First-principles data

## tetragonal YCu2Ge2 (P4/nmm)
r2SCAN meta-GGA results
electrons per atom (filled shells, Ge 4p): 3.2
band centre from the Fermi level (filled shells, Ge 4p): -3.49 eV

## triclinic C12H8P8 (P-1)
HSE06 hybrid DFT results
theoretical band gap: 2.83 eV

## monoclinic Au7In2SnBi2 (C2/m)
r2SCAN meta-GGA results
electrons per atom (filled shells, Au 5d): 9.7
band centre from the Fermi level (filled shells, Au 5d): -4.64 eV
electrons per atom (filled shells, In 5s): 1.4
band centre from the Fermi level (filled shells, In 5s): -5.46 eV
electrons per atom (filled shells, In 5p): 2.0
band centre from the Fermi level (filled shells, In 5p): -3.26 eV

## orthorhombic Mn4AsP3 (Pmm2)
r2SCAN meta-GGA results
field gradient Vzz (As): -1.72 ×10²¹ V/m²
field gradient's asymmetry (As): 0.35
quadrupole coupling size (As): 12.9 MHz
highest NQR line (As): 6.60 MHz

## rhombohedral ZrCu4ZnAl2 (R-3m)
r2SCAN meta-GGA results
volume: 14.1 Å³ per atom

## CsK2TeCl (Cmcm)
r2SCAN+rVV10 results
field gradient Vzz (Cs): -4.03 ×10²¹ V/m²
field gradient's asymmetry (Cs): 0.59
quadrupole coupling size (Cs): 0.334 MHz
highest NQR line (Cs): 0.069 MHz
field gradient Vzz (K): -1.56 ×10²¹ V/m²
field gradient's asymmetry (K): 0.21

## rhombohedral Pd3RhTe6 (R3)
r2SCAN meta-GGA results
elastic constant (C11): 129 GPa
elastic constant (C12): 72.6 GPa
elastic constant (C13): 77.1 GPa
elastic constant (C33): 80.3 GPa
elastic constant (C44): 19.2 GPa
elastic constant (C14): 1.9 GPa

## Rh3Sn (P63/mmc)
r2SCAN meta-GGA results
mean Bader charge (Rh): -0.29 e
mean Bader charge (Sn): 0.88 e

## Hf5TiIn4 (P4/mmm)
r2SCAN meta-GGA results
remark: metallic, and in good metals electrons carry most of the heat
bulk over shear modulus: 1.99
longitudinal sound speed: 4.04 km/s
transverse sound speed: 2.21 km/s
mean sound speed: 2.47 km/s
Debye temperature: 266 K
minimum lattice thermal conductivity: 0.62 W/(m K)

## orthorhombic TaCoB (Pnma)
r2SCAN meta-GGA results
cohesive energy with spin-orbit coupling: 6.69 eV/atom

## (NH4)2S2O8 (P21/c)
r2SCAN+rVV10 results
energy above hull: 126 meV/atom
cohesive energy: 3.79 eV/atom
density: 2.10 g/cm³
measured: density = 1.982 g/cm³ (single crystal, measured density)

## rhombohedral Ag6NiCl12 (R-3)
r2SCAN+U+rVV10 results
plasma frequency: 0.92 eV
rms Fermi velocity: 1.27 ×10⁵ m/s
resistivity times mean free path: 82.4 ×10⁻¹⁶ Ω m²
lowest plasma frequency: 0.51 eV
highest plasma frequency: 1.06 eV
resistivity times mean free path along best axis: 64.7 ×10⁻¹⁶ Ω m²

## cubic Ba2GdPuO6 (Fm-3m)
r2SCAN+U results
formation energy: -3.34 eV per atom

## TiTaNi (Fmmm)
r2SCAN meta-GGA results
electrons per atom (filled shells, Ti 3d): 2.9
band centre from the Fermi level (filled shells, Ti 3d): -1.60 eV
electrons per atom (filled shells, Ta 5d): 4.2
band centre from the Fermi level (filled shells, Ta 5d): -2.08 eV
electrons per atom (filled shells, Ni 3d): 8.7
band centre from the Fermi level (filled shells, Ni 3d): -2.77 eV

## tetragonal LaMnAlGe2 (I-4m2)
r2SCAN meta-GGA results
bulk modulus: 78 GPa

## cubic ScZr7 (Fm-3m)
r2SCAN meta-GGA results
formation energy: 0.07 eV per atom